With PBE+D3(BJ), we obtain for orthorhombic AgAlTe2 (Amm2, orthorhombic) (at 0.5 GPa) a calculated band gap Eg of 0.00 eV. Experiment gives AgAlTe2 (I-42d) at ambient pressure a band gap of 2.27 eV.
Calculations on Hf2Ti3CN4 (R-3m) with DFT (r2SCAN) yield a cell length a of 3.112 Å, a unit-cell edge length c of 37.67 Å, a mass density of 8.963 g/cc and a mean nearest-neighbour (NN) spacing of 2.180 Å.